Crystal & System & Theory & Remark & Result \\
\hline
wurtzite AlN with In on 33.3% of the cation sites & stress-free, one quasi-random Al32In16N48 cell, single domain & HSE06 & not checked against measurements & piezoelectric modulus e$_{33}$ 1.28 C m⁻²; piezoelectric modulus e$_{31}$ -0.58 C m⁻²; piezoelectric modulus e$_{15}$ -0.38 C m⁻²; effective piezoelectric stress coefficient e$_{31}$,f of a clamped film -0.98 C m⁻² \\
wurtzite Al$_{0.67}$Sc$_{0.33}$N doped with O (12.5% of anion sites), charge-compensated by cation vacancies (4.17% of cation sites) & fully relaxed, single Al$_{30}$Sc$_{16}$N$_{42}$O$_6$ SQS, single domain & HSE06 & not checked against measurements & piezoelectric modulus e$_{33}$ 2.44 C m⁻²; piezoelectric modulus e$_{31}$ -0.61 C m⁻²; piezoelectric modulus e$_{15}$ -0.21 C m⁻²; effective piezoelectric stress coefficient e$_{31}$,f of a clamped film -2.14 C m⁻² \\
polar orthorhombic (Pca21) HfO$_2$ with Yb on 18.8% of the cation sites and compensating vacancies on 4.69% of the O sites & 0 GPa, Hf$_{26}$Yb$_6$O$_{61}$ quasirandom supercell, single configuration, single domain, 1-axis on the long axis, 3-axis on the polarization vector as defined from cubic fluorite & PBEsol & not checked against measurements; the polar phase is strongly distorted; a more distorted form of the stress-free polar phase is lower & piezoelectric modulus e$_{33}$ 0.25 C m⁻²; piezoelectric modulus e$_{31}$ 1.03 C m⁻²; piezoelectric modulus e$_{32}$ -0.02 C m⁻²; piezoelectric modulus e$_{15}$ 0.39 C m⁻²; piezoelectric modulus e$_{24}$ 0.86 C m⁻² \\
w-AlN:Sc with Sc at 33.3% of cation sites & (0001) film, equibiaxial strain +2%, one SQS realization (Al$_{32}$Sc$_{16}$N$_{48}$), single polarization domain & r2SCAN & not checked against measurements & piezoelectric modulus e$_{33}$ 3.17 C m⁻²; piezoelectric modulus e$_{31}$ -0.68 C m⁻²; piezoelectric modulus e$_{15}$ -0.10 C m⁻²; effective piezoelectric stress coefficient e$_{31}$,f of a clamped film -3.12 C m⁻² \\
wurtzite AlN with Mg on 8.33% of the cation sites and Ti on 8.33% of the cation sites & stress-free, one quasi-random Al40Mg4Ti4N48 cell, single domain & LDA & not checked against measurements & piezoelectric modulus e$_{33}$ 2.02 C m⁻²; piezoelectric modulus e$_{31}$ -0.67 C m⁻²; piezoelectric modulus e$_{15}$ -0.31 C m⁻²; effective piezoelectric stress coefficient e$_{31}$,f of a clamped film -1.50 C m⁻² \\
w-AlN:Lu with Lu at 33.3% of cation sites & (0001) film, equibiaxial strain +3%, one SQS realization (Al$_{32}$Lu$_{16}$N$_{48}$), single polarization domain & r2SCAN & not checked against measurements & piezoelectric modulus e$_{33}$ 2.85 C m⁻²; piezoelectric modulus e$_{31}$ -0.63 C m⁻²; piezoelectric modulus e$_{15}$ -0.10 C m⁻²; effective piezoelectric stress coefficient e$_{31}$,f of a clamped film -2.44 C m⁻² \\
Ca-Hf co-doped wurtzite GaN with 8.33% Ca and 8.33% Hf on the cation sites & (0001) film, equibiaxial strain -2%, one SQS realization (Ga$_{40}$Ca$_4$Hf$_4$N$_{48}$), single polarization domain & PBEsol & not checked against measurements & piezoelectric modulus e$_{33}$ 0.71 C m⁻²; piezoelectric modulus e$_{31}$ -0.59 C m⁻²; piezoelectric modulus e$_{15}$ -0.43 C m⁻²; effective piezoelectric stress coefficient e$_{31}$,f of a clamped film -0.84 C m⁻² \\
polar orthorhombic (Pca21) ZrO$_2$ with Mg on 3.12% of the cation sites and compensating vacancies on 1.56% of the O sites & single-domain (001) epitaxial film at 0% in-plane biaxial strain, single Zr$_{31}$MgO$_{63}$ SQS, 1 ∥ long axis, 3 ∥ polarization defined relative to the fluorite phase & r2SCAN+rVV10 & not checked against measurements & piezoelectric modulus e$_{33}$ -1.47 C m⁻²; piezoelectric modulus e$_{31}$ -1.48 C m⁻²; piezoelectric modulus e$_{32}$ -1.83 C m⁻²; piezoelectric modulus e$_{15}$ -0.24 C m⁻²; piezoelectric modulus e$_{24}$ 0.71 C m⁻² \\
ZrO$_2$ in space group Pca2₁ (No. 29) & (101) film, 0% biaxial strain, single domain, axis 1 = long axis, axis 3 ∥ P (fluorite reference) & r2SCAN & not checked against measurements & piezoelectric modulus e$_{33}$ -1.49 C m⁻²; piezoelectric modulus e$_{31}$ -1.94 C m⁻²; piezoelectric modulus e$_{32}$ -1.91 C m⁻²; piezoelectric modulus e$_{15}$ -0.31 C m⁻²; piezoelectric modulus e$_{24}$ 0.74 C m⁻² \\
Be-Si co-doped wurtzite AlN with 8.33% Be and 8.33% Si on the cation sites & fully relaxed, single Al$_{40}$Be$_4$Si$_4$N$_{48}$ SQS, single domain & r2SCAN & not checked against measurements & piezoelectric modulus e$_{33}$ 1.36 C m⁻²; piezoelectric modulus e$_{31}$ -0.53 C m⁻²; piezoelectric modulus e$_{15}$ -0.24 C m⁻²; effective piezoelectric stress coefficient e$_{31}$,f of a clamped film -0.91 C m⁻² \\
polar orthorhombic (Pca21) Hf0.5Zr0.5O2 with Ca on 6.25% of the cation sites and compensating vacancies on 3.12% of the O sites & (111) film at 0% biaxial strain, one quasi-random Hf15Zr15Ca2O62 cell, single domain, axis 1 the long one and 3 along the polarization as counted from fluorite & LDA & not checked against measurements & piezoelectric modulus e$_{33}$ -1.24 C m⁻²; piezoelectric modulus e$_{31}$ -0.39 C m⁻²; piezoelectric modulus e$_{32}$ -1.44 C m⁻²; piezoelectric modulus e$_{15}$ -0.03 C m⁻²; piezoelectric modulus e$_{24}$ 0.69 C m⁻² \\
B-Lu co-doped wurtzite AlN with 16.7% B and 16.7% Lu on the cation sites & fully relaxed, single Al$_{32}$B$_8$Lu$_8$N$_{48}$ SQS, single domain & LDA & not checked against measurements & piezoelectric modulus e$_{33}$ 2.21 C m⁻²; piezoelectric modulus e$_{31}$ -0.57 C m⁻²; piezoelectric modulus e$_{15}$ -0.26 C m⁻²; effective piezoelectric stress coefficient e$_{31}$,f of a clamped film -1.53 C m⁻² \\